According to r²SCAN, Cl at the Te position (site 1 of 3) in Zr5Te6 (P-3m1, trigonal) (site fraction 1/18) has a ΔE_sub of -0.2 eV.

According to HSE, Pb substituting for Ge (site 1 of 3) in HfCo6Ge4Si2 (P312) (1 in 12) (remark: doubtful: it includes the strain energy of another functional's geometry) has a ΔE_sub of 3.0 eV.

According to r²SCAN, Pt substituting for Cu in L12 AuCu3 (Pm-3m) (1 in 24) has a ΔE_sub of -0.3 eV.

According to HSE, N substituting for B in Sc2Rh5ZnB2 (P4/mbm) (1 in 8) has a ΔE_sub of 3.1 eV.

At the r²SCAN level, Zn substituting for Ga (next to 4 Sb) in Ga7P2As2Sb3 (P1) (1 in 14) shows a ΔE_sub of 0.4 eV.

At the BEEF-vdW level, Fe at the Mn position in MnCo2Al4 (R-3m, rhombohedral) (site fraction 1/6) (remark: doubtful: it includes the strain energy of another functional's geometry) shows a ΔE_sub of 0.3 eV.

According to optB88-vdW, Ag at the Ir position in TiIr2Al (I4/mmm, tetragonal) (site fraction 1/16) (remark: doubtful: it includes the strain energy of another functional's geometry) has a ΔE_sub of 2.4 eV.

According to GGA-PBEsol, Pb at the Sb position in a sheet of ScSbSe3 (site fraction 1/4) has a ΔE_sub of 0.0 eV.

At the PET-OMat-S (machine-learned potential) level, N at the S position in RbTlS (P3m1, trigonal) (site fraction 1/9) shows a ΔE_sub of 4.2 eV.

According to PET-OMat-S (machine-learned potential), Au at the Cu position in CuAl7 (P4/mmm, tetragonal) (site fraction 1/4) has a ΔE_sub of -0.4 eV.

At the r²SCAN+D3(BJ)-ATM level, S at the N position (site 2 of 2) in Ga7N2P3As2 (P1, triclinic) (site fraction 1/4) (remark: doubtful) shows a ΔE_sub of -0.6 eV.

According to r²SCAN+D3(BJ)+SOC, Sr at the Ba position (site 1 of 2) in Ba4La3YTe8 (R-3m, rhombohedral) (site fraction 1/8) (remark: doubtful: it includes the strain energy of another functional's geometry) has a ΔE_sub of 0.4 eV.